Simulation summary

DFT (r2SCAN) run on tetragonal Th3Ge2 (P4/mbm), under biaxial strain of -1.5% in the (001) plane finished: average DOS within approximately ±0.2 eV of the Fermi level = 0.834 states/eV per atom, total energy per atom referenced to zero strain = 5.443 meV/atom, direction-averaged in-plane stress σip (positive for tension) = -2.241 GPa
DFT (PBEsol) run on HgZnI4, sheet finished: average two-dimensional elastic modulus E2D = 17.83 N/m